Calculated properties

When the NH3 adlayer on the Si-terminated Mo5Si3(110) surface (1.01 nm² cell) is calculated with harmonic free energies on rev-vdW-DF2 (remark: not checked against measurements; rough, and ignores reactions), the thermodynamic equilibrium coverage (T = 200 °C, p = 10 Pa NH3) is 0.0 per nm², the thermodynamic equilibrium coverage (T = 300 °C, p = 10 Pa NH3) is 0.0 per nm² and the thermodynamic equilibrium coverage (T = 400 °C, p = 10 Pa NH3) is 0.0 per nm².